DFT results

HISS predicts that the (100) MgSrGe surface in Pnma, no. 62 (slab thickness = 11.6 Å) has a computed VBM–CBM gap of 0.00 eV.

HSEsol predicts that the (110) ZnRh5Fe4 surface in P4/mmm, no. 123 (slab thickness = 4.2 Å) has a computed VBM–CBM gap of 0.00 eV.

HSE06 predicts that the (11-20) ordered Hf0.75Ti0.25P surface in P3m1, no. 156 (slab thickness = 3.6 Å) has a computed VBM–CBM gap of 0.00 eV.

HSE06 predicts that the (001) In2Sc4O surface in I4/mmm, no. 139 (slab thickness = 22.6 Å) has a computed VBM–CBM gap of 0.00 eV.

HSE06 predicts that RuMo5Nb6 in Immm, no. 71 has a computed VBM–CBM gap of 0.00 eV.

r2SCAN+D3(BJ)-ATM predicts that the (100) Au2Ba8P surface in C2/m, no. 12 (slab thickness = 13.2 Å) has a computed VBM–CBM gap of 0.00 eV.

LDA gives a (001) film of BaSr (about 10 Å thick, with Ca for the outermost Sr) a computed VBM–CBM gap of 0.00 eV.

PBEsol+DMFT gives NiPrGe2 in Cmcm, no. 63 (remark: 4f levels left out) a computed VBM–CBM gap of 0.00 eV.